{"formula": "tantalum ditelluride", "sg": "C2/m", "xc": "r²SCAN+rVV10", "absorption cross section per particle volume (C_abs/V) for a small sphere immersed in water, 400 to 700 nm [μm²/μm³]": 9.1, "absorption cross section per particle volume (C_abs/V) for a small sphere immersed in water, 700 to 1350 nm [μm²/μm³]": 3.7}
{"formula": "NbRu5Si4", "sg": "P4/mmm", "xc": "DFT-r2SCAN", "absorption cross section per particle volume (C_abs/V) for a small sphere immersed in water, 400 to 700 nm [μm²/μm³]": 9.9, "absorption cross section per particle volume (C_abs/V) for a small sphere immersed in water, 700 to 1350 nm [μm²/μm³]": 8.8}
{"formula": "ordered Hf0.5Zr0.5Sn2", "sg": "Amm2", "xc": "DFT-r2SCAN", "absorption cross section per particle volume (C_abs/V) for a small sphere immersed in water, 400 to 700 nm [μm²/μm³]": 10, "absorption cross section per particle volume (C_abs/V) for a small sphere immersed in water, 700 to 1350 nm [μm²/μm³]": 4.0}
{"formula": "Mg2GaAl", "sg": "C2/m", "xc": "DFT-r2SCAN", "absorption cross section per particle volume (C_abs/V) for a small sphere immersed in water, 400 to 700 nm [μm²/μm³]": 6.0, "absorption cross section per particle volume (C_abs/V) for a small sphere immersed in water, 700 to 1350 nm [μm²/μm³]": 2.6}
{"formula": "Ta5W4Ru", "sg": "P4/mmm", "xc": "DFT-r2SCAN", "absorption cross section per particle volume (C_abs/V) for a small sphere immersed in water, 400 to 700 nm [μm²/μm³]": 13, "absorption cross section per particle volume (C_abs/V) for a small sphere immersed in water, 700 to 1350 nm [μm²/μm³]": 4.2}
{"formula": "SmCuSb2", "sg": "P4/nmm", "xc": "DFT-r2SCAN", "absorption cross section per particle volume (C_abs/V) for a small sphere immersed in water, 400 to 700 nm [μm²/μm³]": 13, "absorption cross section per particle volume (C_abs/V) for a small sphere immersed in water, 700 to 1350 nm [μm²/μm³]": 6.1}
{"formula": "Sr2Pd5Au12", "sg": "R-3m", "xc": "DFT-r2SCAN", "absorption cross section per particle volume (C_abs/V) for a small sphere immersed in water, 400 to 700 nm [μm²/μm³]": 19, "absorption cross section per particle volume (C_abs/V) for a small sphere immersed in water, 700 to 1350 nm [μm²/μm³]": 6.1}
{"formula": "Mg4Rh2SnGe", "sg": "P-6m2", "xc": "DFT-r2SCAN", "absorption cross section per particle volume (C_abs/V) for a small sphere immersed in water, 400 to 700 nm [μm²/μm³]": 21, "absorption cross section per particle volume (C_abs/V) for a small sphere immersed in water, 700 to 1350 nm [μm²/μm³]": 4.8}
{"formula": "PdTeI", "sg": "P42/mmc", "xc": "r²SCAN+rVV10", "absorption cross section per particle volume (C_abs/V) for a small sphere immersed in water, 400 to 700 nm [μm²/μm³]": 30, "absorption cross section per particle volume (C_abs/V) for a small sphere immersed in water, 700 to 1350 nm [μm²/μm³]": 2.7}
{"formula": "Fe5Ge", "sg": "Cmmm", "xc": "DFT-r2SCAN", "absorption cross section per particle volume (C_abs/V) for a small sphere immersed in water, 400 to 700 nm [μm²/μm³]": 16, "absorption cross section per particle volume (C_abs/V) for a small sphere immersed in water, 700 to 1350 nm [μm²/μm³]": 5.2}
{"formula": "Hf4TiIn3", "sg": "P4/mmm", "xc": "DFT-r2SCAN", "absorption cross section per particle volume (C_abs/V) for a small sphere immersed in water, 400 to 700 nm [μm²/μm³]": 14, "absorption cross section per particle volume (C_abs/V) for a small sphere immersed in water, 700 to 1350 nm [μm²/μm³]": 5.7}
{"formula": "Ca3LaGa4", "sg": "P4/mmm", "xc": "DFT-r2SCAN", "absorption cross section per particle volume (C_abs/V) for a small sphere immersed in water, 400 to 700 nm [μm²/μm³]": 18, "absorption cross section per particle volume (C_abs/V) for a small sphere immersed in water, 700 to 1350 nm [μm²/μm³]": 6.2}
{"formula": "Sc3Pt2Ga", "sg": "P4/mmm", "xc": "DFT-r2SCAN", "absorption cross section per particle volume (C_abs/V) for a small sphere immersed in water, 400 to 700 nm [μm²/μm³]": 24, "absorption cross section per particle volume (C_abs/V) for a small sphere immersed in water, 700 to 1350 nm [μm²/μm³]": 5.7}
{"formula": "LaAgIn6", "sg": "P4/mmm", "xc": "DFT-r2SCAN", "absorption cross section per particle volume (C_abs/V) for a small sphere immersed in water, 400 to 700 nm [μm²/μm³]": 10, "absorption cross section per particle volume (C_abs/V) for a small sphere immersed in water, 700 to 1350 nm [μm²/μm³]": 4.1}
{"formula": "Ba3Ga2Ge2", "sg": "C2/m", "xc": "DFT-r2SCAN", "absorption cross section per particle volume (C_abs/V) for a small sphere immersed in water, 400 to 700 nm [μm²/μm³]": 14, "absorption cross section per particle volume (C_abs/V) for a small sphere immersed in water, 700 to 1350 nm [μm²/μm³]": 6.2}
{"formula": "CaAu11Ga", "sg": "C2/m", "xc": "DFT-r2SCAN", "absorption cross section per particle volume (C_abs/V) for a small sphere immersed in water, 400 to 700 nm [μm²/μm³]": 26, "absorption cross section per particle volume (C_abs/V) for a small sphere immersed in water, 700 to 1350 nm [μm²/μm³]": 3.3}
{"formula": "NbNiPd", "sg": "Pmmn", "xc": "DFT-r2SCAN", "absorption cross section per particle volume (C_abs/V) for a small sphere immersed in water, 400 to 700 nm [μm²/μm³]": 9.6, "absorption cross section per particle volume (C_abs/V) for a small sphere immersed in water, 700 to 1350 nm [μm²/μm³]": 4.6}
{"formula": "IrPdAl2", "sg": "Fm-3m", "xc": "DFT-r2SCAN", "absorption cross section per particle volume (C_abs/V) for a small sphere immersed in water, 400 to 700 nm [μm²/μm³]": 30, "absorption cross section per particle volume (C_abs/V) for a small sphere immersed in water, 700 to 1350 nm [μm²/μm³]": 4.2}
{"formula": "calcium disilicide", "sg": "I4_1/amd", "xc": "DFT-r2SCAN", "absorption cross section per particle volume (C_abs/V) for a small sphere immersed in water, 400 to 700 nm [μm²/μm³]": 22, "absorption cross section per particle volume (C_abs/V) for a small sphere immersed in water, 700 to 1350 nm [μm²/μm³]": 5.0}
{"formula": "NbAs", "sg": "I41md", "xc": "DFT-r2SCAN", "absorption cross section per particle volume (C_abs/V) for a small sphere immersed in water, 400 to 700 nm [μm²/μm³]": 11, "absorption cross section per particle volume (C_abs/V) for a small sphere immersed in water, 700 to 1350 nm [μm²/μm³]": 3.9}
{"formula": "VRh4Zn2Ga", "sg": "P4/mmm", "xc": "DFT-r2SCAN", "absorption cross section per particle volume (C_abs/V) for a small sphere immersed in water, 400 to 700 nm [μm²/μm³]": 8.3, "absorption cross section per particle volume (C_abs/V) for a small sphere immersed in water, 700 to 1350 nm [μm²/μm³]": 3.5}
{"formula": "Ta2Fe", "sg": "I4/mmm", "xc": "DFT-r2SCAN", "absorption cross section per particle volume (C_abs/V) for a small sphere immersed in water, 400 to 700 nm [μm²/μm³]": 10, "absorption cross section per particle volume (C_abs/V) for a small sphere immersed in water, 700 to 1350 nm [μm²/μm³]": 3.5}
{"formula": "Hf3ZrAl8", "sg": "R3m", "xc": "DFT-r2SCAN", "absorption cross section per particle volume (C_abs/V) for a small sphere immersed in water, 400 to 700 nm [μm²/μm³]": 11, "absorption cross section per particle volume (C_abs/V) for a small sphere immersed in water, 700 to 1350 nm [μm²/μm³]": 3.5}
{"formula": "TlCu2S2", "sg": "I4/mmm", "xc": "DFT-r2SCAN", "absorption cross section per particle volume (C_abs/V) for a small sphere immersed in water, 400 to 700 nm [μm²/μm³]": 8.4, "absorption cross section per particle volume (C_abs/V) for a small sphere immersed in water, 700 to 1350 nm [μm²/μm³]": 12}